## BaZn2Sb2 (space group P-3m1), (11-20) surface plane, 6.8 Å thick film
r2SCAN+D3(BJ)-ATM results
E_vac − E_CBM: 2.83 eV

## BaZnO2 (space group Pna21), (100) surface, 9.5 Å film
GAM results
E_vac − E_CBM: 1.18 eV

## Ca2AuO2Br (space group R-3m), (11-20) surface plane, 3.8 Å thick film
DFT (PBEsol) results
E_vac − E_CBM: 1.85 eV

## W2S3Te (space group Cm), nanosheet, 2 monolayers
DFT (LDA) results
remark: doubtful
E_vac − E_CBM: 5.40 eV

## GaAlSSe2 (space group Cc), (010) surface plane, 17.2 Å thick film
PBEsol+D3(BJ) results
E_vac − E_CBM: 3.74 eV

## cubic magnesium silicide, (111) surface plane, 14.6 Å thick film
r2SCAN+rVV10 results
E_vac − E_CBM: 2.71 eV

## In4Se3S, nanosheet
hybrid DFT (HSE06) results
remark: doubtful
E_vac − E_CBM: 4.14 eV

## Nb3TeCl7, neutral point defect V_Cl (site 2 of 3) in a sheet, calculated in a cell of 33 atoms
DFT (PBEsol) results
remark: doubtful
E_vac − E_CBM: 4.62 eV

## Na4TlI5 (space group Immm), (001) surface, 11.5 Å film
WC results
E_vac − E_CBM: 1.88 eV

## In2GaP2As (space group Cm), (010) surface plane, 4.1 Å thick film
hybrid DFT (HSE06) results
E_vac − E_CBM: 3.34 eV

## MgNiO3 (space group R-3), (0001) surface, 4.5 Å film
DFT (PBEsol) results
E_vac − E_CBM: 3.02 eV

## GaAl2PSb2 (space group Cm), (010) surface plane, 4.2 Å thick film
HSEsol results
E_vac − E_CBM: 3.56 eV

## Al5As2Sb3 (space group R3m), (11-20) surface plane, 4.2 Å thick film
hybrid DFT (HSE06) results
E_vac − E_CBM: 3.54 eV

## At2Br, nanosheet
DFT (PBEsol) results
E_vac − E_CBM: 4.70 eV

## KNaSmTaO5 (space group P4/nmm), (100) surface, 5.7 Å film
HSE12 results
E_vac − E_CBM: 1.76 eV

## NaAg2TlSe2 (space group P-3m1), (11-20) surface plane, 8.9 Å thick film
HISS+SOC results
E_vac − E_CBM: 3.46 eV

## Nd2O2S (space group P-3m1), (10-11) surface, 6.0 Å film
DFT (PBEsol) results
E_vac − E_CBM: 1.69 eV

## Ca2CdSbBi (space group Cmc21), (100) surface plane, 4.7 Å thick film
hybrid DFT (HSE06) results
E_vac − E_CBM: 3.51 eV

## marrite (AgPbAsS3), (001) surface plane, 7.2 Å thick film
vdW-DF-C09 results
E_vac − E_CBM: 3.68 eV

## RbO4Br (space group Pnma), (100) surface plane, 14.1 Å thick film
SCAN results
E_vac − E_CBM: 3.16 eV

## beta-nickel(II) pyrophosphate, (110) surface plane, 5.0 Å thick film
hybrid DFT (HSE06) results
remark: not the ground state
E_vac − E_CBM: 4.06 eV

## Pb4SnSe4Te (space group Cm), (010) surface, 6.5 Å film
DFT (PBEsol) results
E_vac − E_CBM: 4.07 eV

## Cu2FeAlO4 (space group P-3m1), (10-10) surface plane, 12.2 Å thick film
DFT (r2SCAN) results
E_vac − E_CBM: 4.78 eV

## TlTaSe3 (space group Pnma), (010) surface plane, 5.4 Å thick film
DFT (r2SCAN) results
E_vac − E_CBM: 4.87 eV

## Rb2PdH4 (space group I4/mmm), (100) surface plane, 12.0 Å thick film
DFT (r2SCAN) results
E_vac − E_CBM: 1.79 eV

## LiI (space group Fm-3m), (110) surface, 4.2 Å film
sX-LDA results
E_vac − E_CBM: 2.35 eV
expt.: LiI (Fm-3m): electron affinity = 1.4 eV

## In2AlAs2Sb (space group Cm), (010) surface plane, 4.3 Å thick film
HSE12 results
E_vac − E_CBM: 3.30 eV

## In3BAs2Sb2 (space group Cm), (010) surface plane, 10.5 Å thick film
HISS+SOC results
E_vac − E_CBM: 3.86 eV

## SrO2, (100) film, about 10 Å thick, with Se for the outermost O
hybrid DFT (HSE06) results
E_vac − E_CBM: 3.07 eV

## GeSb2Te4 (space group R3m), sheet, 1 layer
hybrid DFT (HSE06) results
remark: doubtful
E_vac − E_CBM: 4.75 eV

## AuRhO2 (space group P63/mmc), (10-10) surface plane, 8.0 Å thick film
hybrid DFT (HSE06) results
E_vac − E_CBM: 4.26 eV

## Mg2Al2S2Se3 (space group P-3m1), nanosheet, 2 monolayers
rVV10 results
E_vac − E_CBM: 3.70 eV